First-principles data

* Au adatom on bare TiN(111), Ti-terminated: rev-vdW-DF2 (remark: the program warned about an electronic state) d_min(adatom–Ti) at the saddle point of the lowest-energy hopping path 2.58 angstrom, perpendicular height at the transition state for the most favourable hop, referenced to the clean surface's highest atom 2.05 angstrom, Bader charge in the transition state (TS) of the easiest hop -0.84 e, absolute Hirshfeld spin moment of the adatom at the saddle point of the easiest hop 0.10 μB